[SevenNet-l3i5 (machine-learned potential)] Ag₂InBS₄ (I-4), (100)-oriented surface, 13.9 Å film: surface formation energy = 0.46 J m-2
[PBEsol] FrLiZnSe₂ (I-4m2): second-order elastic constant C33 = 42.85 GPa, second-order elastic constant C44 = 19.03 GPa, ν_VRH = 0.228, longitudinal sound velocity vl (polycrystalline) = 3.068 km/s, transverse sound velocity vt of the polycrystalline aggregate = 1.821 km/s, Debye temperature derived from elastic moduli = 203.6 K
[HSE06] HfCuSiAs (P4/nmm), (100) surface, 3.6 Å film: density of electronic states g(E) within roughly 0.2 eV on either side of the Fermi level = 0.238 states/eV per atom
[PBEsol] La₂BiO₂ (I4/mmm), point defect H_O, 1 in 10: energy of substitution = 4.32 eV
[HSE06] YCoGa (P-62m), (10-10)-oriented surface, 11.9 Å film: density of electronic states g(E) within roughly 0.2 eV on either side of the Fermi level = 0.597 states/eV per atom
[HSE12s] MnPt₇Si₂ (I4/mmm), (100)-oriented surface, 3.9 Å film (remark: not the ground state): density of electronic states g(E) within roughly 0.2 eV on either side of the Fermi level = 0.286 states/eV per atom, spin polarisation in the vicinity of the Fermi level = -8.95 %, max. atomic spin moment ms = 4.560 Bohr magnetons
[r²SCAN] ZnInAlTe₄ (I-4), point defect Pb_Al, 1 in 5: total magnetization of the cell = 1 Bohr magnetons, max. atomic spin moment ms = 0.125 Bohr magnetons
[r²SCAN] TiPd₃ (I4/mmm), (100)-oriented surface, 7.7 Å film: mean nearest-neighbour distance = 2.626 Å, film thickness (nucleus to nucleus) = 5.922 Å, shortest nearest-neighbor distance = 2.573 Å
[PBEsol] Ca₂CoTeO₆ (P2₁/c): Debye temperature derived from elastic moduli = 476.6 K
[PBEsol+SOC] Mg2MnSe3 (Imm2), (100) surface, 4.2 Å film (remark: not the ground state): max. atomic spin moment ms = 4.273 Bohr magnetons, maximum on-site orbital magnetic moment (absolute value) = 0.016 Bohr magnetons
[HSE06] Ag₂HgGeSeTe₃ (Cm), (010)-oriented surface, 4.4 Å film (remark: doubtful: it includes the strain energy of another functional's geometry): surface formation energy = 0.29 J m-2
[PET-OMat-S (machine-learned potential)] Hf₂Co₄Ga₃ (C2/m): formation energy = -0.41 eV per atom
[r2SCAN+D3(BJ)-ATM] Pt5SnSb (P4/mmm), neutral Sb vacancy, 28-atom cell, from the pure elements: ΔEf = 3.10 eV
[PBEsol+DMFT] CrRh3 (Pm-3m), (111) surface, 8.6 Å film: largest persistent d-electron local moment in the paramagnet = 3.827 Bohr magnetons, instantaneous d-shell moment (maximum over sites) = 4.014 Bohr magnetons
[r2SCAN+D3(BJ)] In₅GaTeSe₅ (Cm), nanosheet, 1 layer: formation energy = -0.55 eV per atom
[v2-sregTM] Hf4InN (P2/m), Sn substituting for Hf (site 3 of 5), 6.25% Sn (remark: doubtful: the average over energy may be far from the value at the Fermi level itself, and can even change the other way): density of electronic states g(E) within roughly 0.4 eV on either side of the Fermi level = 0.580 states/eV per atom